DFT results

formula & space group & method & cell volume per atom [A^3/atom] \\
\hline
L10 NiCu & P4/mmm & optB88-vdW & 11.3 \\